Calculated properties

| crystal | space group | functional | bulk modulus [GPa] |
|---|---|---|---|
| cubic LiAg<sub>2</sub>Al | No. 221 | PET-MAD-S 1.6 (machine-learned potential) | 72 |